DFT results

revPBE run on Ni (space group Fm-3m) finished: electronic density of states near the Fermi level (within about 0.2 eV) = 1.607 states/eV per atom, mean carrier speed at the Fermi energy = 2.956 10⁵ m/s, spin polarization P close to the Fermi level = -79.59 %, largest single-site spin moment (m_max) = 0.689 μ_B; vs experiment: ordered moment 0.6 μB (fcc, for Ni, 0 K, neutron diffraction)
DFT-r2SCAN run on TaSe2 (space group No. 194), 2D form, 1 layer finished: electronic density of states near the Fermi level (within about 0.2 eV) = 0.769 states/eV per atom